Simulation summary

Compound & Space group & Case & Method & Remark & Result \\
\hline
211 MAX phase Nb2AlC & - & - & r²SCAN+SOC & - & density of states within about 0.4 eV of the Fermi level 0.353 states/eV per atom \\
RaGa2SiSe6 & P1, No. 1 & neutral missing Se atom (V_Se) (site 3 of 6), 30-atom cell, μi = μi(pure element) & r²SCAN+SOC & doubtful: it includes the strain energy of another functional's geometry & formation energy 2.13 eV \\